Li2NbO2 (C2/m) was studied in DFT-PBEsol, where its formation energy from the elements equals -1.82 eV/atom.

rutile GeO<sub>2</sub> was studied in WC, where its formation energy from the elements equals -1.70 eV/atom. Experimentally, GeO2 (P42/mnm) has a formation enthalpy of -580.2 kJ/mol, or -2.0045 eV/atom (crII, 298.15 K).